## reaction SiH(SH)(g) → SiH(g) + SH(g)
CCSD(T)//ωB97X-D3(BJ) results
remark: not checked against measurements
D_0: 3.77 eV

## Ni at the Σ11 (113)[1-10] symmetric tilt grain boundary of fcc Rh, 0.84 nm² per solute atom
r2SCAN results
remark: not checked against measurements
ΔE_seg,FS from substitutional bulk Rh, minimum-energy site on either fracture surface, negative if bound: -0.27 eV